Compound  Space group  Method  Remark  ω$_{max}$(Γ) [cm^-1]
BiGaN2  P-4m2  DFT-PBEsol  without LO-TO splitting  519